{"formula": "silicon carbide (SiC)", "sg": "P63mc, No. 186", "case": "substitutional P on the C site at the (6,2) double Shockley stacking fault on the (0001) plane, 4H, Zhdanov indices toward the Si-face, defect charge +1, vs. its bulk cubic site on the low-energy side of the polar SF", "xc": "r2SCAN (VASP)", "remark": "not checked against measurements; uncertain by about 0.01 eV from the potential step across the fault", "segregation energy in a cubic-stacked layer 0.9 Å from the fault centre towards the cation face [eV]": 0.171, "relative defect energy ΔE at a cubic (k) site 1.6 Å from the fault mid-plane towards the anion-polar face [eV]": 0.105, "segregation energy in a cubic-stacked layer 3.5 Å from the fault centre towards the cation face [eV]": 0.235, "relative defect energy ΔE at a cubic (k) site 4.1 Å from the fault mid-plane towards the anion-polar face [eV]": 0.011, "relative energy of the site with local hexagonal stacking 13.5 Å from the fault midplane on the cation-face side [eV]": 0.271}